TaN in P6̄m2, boron trapped by the nitrogen vacancy, B adjacent to 6 Ta by PBEsol on rescaled r²SCAN geometries (remark: not checked against measurements) → ZPE-uncorrected E_bind(B_i–vacancy) with attraction taken as positive 7.05 eV, energy released when the vacancy captures an interstitial B atom (positive if exothermic, with r²SCAN zero-point correction) 7.04 eV
Ti₂AlC in P6₃/mmc, boron trapped by the carbon vacancy, B adjacent to 6 Ti by RPBE on rescaled r²SCAN geometries (remark: not checked against measurements) → ZPE-uncorrected E_bind(B_i–vacancy) with attraction taken as positive 1.95 eV, energy released when the vacancy captures an interstitial B atom (positive if exothermic, with r²SCAN zero-point correction) 1.90 eV
Ni₃Al in Pm3̄m, boron trapped by the nickel vacancy, B adjacent to 5 Ni by r²SCAN+rVV10 on rescaled r²SCAN geometries (remark: not checked against measurements; run without spin, though r2SCAN would give the crystal moments) → ZPE-uncorrected E_bind(B_i–vacancy) with attraction taken as positive 0.50 eV, energy released when the vacancy captures an interstitial B atom (positive if exothermic, with r²SCAN zero-point correction) 0.52 eV
RhAl in Pm3̄m, boron trapped by the aluminum vacancy, boron with 4 Rh and 1 Al in its coordination shell by r²SCAN (remark: not checked against measurements) → ZPE-uncorrected E_bind(B_i–vacancy) with attraction taken as positive 2.84 eV, ZPE-corrected binding energy of interstitial boron to the vacancy (positive for attraction) 2.90 eV
WSi2 in I4/mmm, B trapped at a vacancy of Si, B next to 5 Si and 5 W by r²SCAN (remark: not checked against measurements) → ZPE-uncorrected E_bind(B_i–vacancy) with attraction taken as positive 3.23 eV, ZPE-corrected binding energy of interstitial boron to the vacancy (positive for attraction) 3.29 eV
Ni₃Si in Pm3̄m, boron trapped by the silicon vacancy, B adjacent to 12 Ni by RPBE on rescaled r²SCAN geometries (remark: not checked against measurements) → ZPE-uncorrected E_bind(B_i–vacancy) with attraction taken as positive 1.78 eV, energy released when the vacancy captures an interstitial B atom (positive if exothermic, with r²SCAN zero-point correction) 1.89 eV